1. CLiNO [R3m]: PBE mean electron mass 0.70 electron masses